DFT results

| Compound | Symmetry | System | Functional | Remark | Result |
|---|---|---|---|---|---|
| zinc blende ZnSe | F4̄3m, cubic | fluorine dopant on a selenium site (F_Se), q = +1, F displaced from the lattice site after relaxation | HSE06 | - | smallest eigenvalue of the on-site force-constant matrix of F 1.4 eV/Å²; intermediate principal value of the onsite force-constant tensor Φii of the fluorine atom 3.1 eV/Å²; on-site IFC of F (stiffest axis) 7.5 eV/Å² |
| reaction [TeF(OH)₃(H₂O)](aq) ⇌ [TeOF(OH)₂]⁻(aq) + H₂O + H⁺(aq) | - | - | PBE0-D3(BJ)/SMD//B3LYP-D4 with no outer waters and a literature proton hydration energy | the same calculation in ωB97M-V/SMD missed its lab check; the method's mean absolute error on like measurements is 4.1 log units | acid dissociation exponent at 25 °C 7.2 |